Q: What does PBEsol give for tetragonal Ga2SiSe in I-42d, No. 122 (under biaxial strain of +1% in the (100) plane, other dimensions fixed)?
A: The lowest zone-centre optic mode frequency (negative when imaginary) is 68.66 cm^-1.